Simulation summary

1. Ga2PAs, (110)-oriented film, ≈10 Å thick, As → N substitution at the outermost As sites: r²SCAN (remark: doubtful: the cells may differ in a second way, such as a distortion that only some of them made, so their differences needn't come from the stated change) IP 4.80 eV
2. tetragonal CaC4O4 (110) (I41/amd), 4.9 Å slab: PBEsol IP 6.79 eV